[r2SCAN with spin–orbit coupling] ordered In0.5Ga2.5As2 [R3m, no. 160] (remark: The undoped crystal's own electrons and holes change the coefficient by 10 μV/K or more up to 10²⁰ per cm³ at 300 K, up to 10²⁰ at 600 K and up to 10²⁰ at 900 K, and the second set's often at heavier doping and lower temperature too. Those values, of which some even have their sign reversed, hang on the overlap, and on giving electrons and holes the same relaxation time. r2SCAN can close a real gap. HSE06 gives these bands no gap): undoped thermopower at 300 K with ∇T along a = -4 uV/K, undoped thermopower at 600 K with ∇T along a = -7 uV/K, undoped thermopower at 900 K with ∇T along a = -11 uV/K, undoped c-axis Seebeck coefficient at 300 K = 30 uV/K, undoped c-axis Seebeck coefficient at 600 K = 101 uV/K, undoped c-axis Seebeck coefficient at 900 K = 153 uV/K
[r2SCAN with spin–orbit coupling] Sr3Ge2N2 [P21/m, no. 11], electrons (remark: The undoped crystal's own electrons and holes change the coefficient by 10 μV/K or more up to 10²¹ per cm³ at 300 K, up to 10²¹ at 600 K and up to 10²¹ at 900 K, and the second set's often at heavier doping and lower temperature too. Those values hang on the overlap, and on giving electrons and holes the same relaxation time. r2SCAN can close a real gap. HSE06 gives these bands no gap): thermopower at 300 K for a doping level of 1e+18 cm⁻³ = -3 uV/K, thermopower at 300 K for a doping level of 1e+19 cm⁻³ = -3 uV/K, thermopower at 300 K for a doping level of 1e+20 cm⁻³ = -3 uV/K, thermopower at 300 K for a doping level of 1e+21 cm⁻³ = -2 uV/K
[DFT-r2SCAN] LiSr3OsO6 [R-3c], at 300 K: median free path of the heat carriers = 24 nm, median group velocity vg of the heat carriers = 2.9 km s⁻¹, median lifetime of heat-carrying phonons = 6.4 ps
[DFT-r2SCAN] RhAgS2 [R3m, no. 160] (remark: has imaginary modes): minimum phonon frequency (negative if imaginary) = -27 cm⁻¹, maximum phonon frequency = 384 cm⁻¹